DFT results

We ran transition-state theory on r2SCAN+rVV10 on the reaction C4H4N* + H2O → pyrrole + OH* at a full inhibitor layer of pyrrole (bound by pyrrole → C4H4N* + ½ H2; 4.7 per nm²) on bare W(110) surface (1.48 nm² supercell, gas pressure 10 Pa) (remark: this method missed its lab check on layers' densities and losses; the loss may only thin the layer) and found that its lg(r_net / s⁻¹) per site, competing pathways excluded, T = 150 °C is -1.7, its lg(r_net / s⁻¹) per site, competing pathways excluded, T = 250 °C is -1.3, its lg(r_net / s⁻¹) per site, competing pathways excluded, T = 350 °C is -1.1 and its lg(r_net / s⁻¹) per site, competing pathways excluded, T = 450 °C is -0.9. We ran transition-state theory on rev-vdW-DF2//r2SCAN+rVV10 on the reaction O-H* + Si2H6 → O-SiH2(SiH3)* + H2 on a-HfO₂ with an OH site density of 6.7 sites/nm² (1.19 nm² supercell, gas pressure 10 Pa) (remark: this method missed its lab check on sticking probabilities; one patch of a glass that a learned potential made) and found that its lg(r_net / s⁻¹) per site, competing pathways excluded, T = 150 °C is -3.1, its lg(r_net / s⁻¹) per site, competing pathways excluded, T = 250 °C is -2.6, its lg(r_net / s⁻¹) per site, competing pathways excluded, T = 350 °C is -2.2 and its lg(r_net / s⁻¹) per site, competing pathways excluded, T = 450 °C is -1.9.